Compound, Space group, Functional, Calculated energy gap [eV]
orthorhombic Ti3O3N2, Immm, HSE06, 1.9
rhombohedral ordered Hg0.8Cd0.2S, R3m, HSE06+D3, 0.7
orthorhombic In(SeH)Se, Pna2_1, r²SCANh, 2.3
tetragonal CaLa2Co2ThO8, P4/mmm, HSE06, 2.9
rhombohedral RuO3 (ruthenium trioxide), R-3c, HSE06, 0.0
orthorhombic LaPtO, Cmcm, r²SCAN, 0.0
rhombohedral Ag4TiGe3Te8, R-3m, r²SCAN, 0.0
monoclinic Mg5SnV12O36, C2/m, r²SCAN, 1.1